Computed values

| crystal | space group | case | functional | remark | result |
|---|---|---|---|---|---|
| TiZrGe (titanium zirconium germanide) | P4/nmm, #129 | - | WC | - | calculated band gap 0.00 eV |
| intermetallic Hf₂ZrIr₆Pt₃ | C2/m, #12 | +0.75% isotropic strain within the (001) plane | PET-OMat-S (machine-learned potential) | without LO-TO splitting | highest zone-center phonon frequency 205 cm⁻¹ |